{"compound": "tetragonal WRuIr2", "space_group": "#119", "system": "lattice fixed to that of WRuNi2", "method": "HSE", "remark": "without LO-TO splitting", "highest phonon wavenumber at q = 0 (without LO–TO splitting) [cm⁻¹]": 252}
{"compound": "tetragonal Rb2AuI", "space_group": "#123", "method": "r²SCAN", "mean atomic volume [Å³/atom]": 39}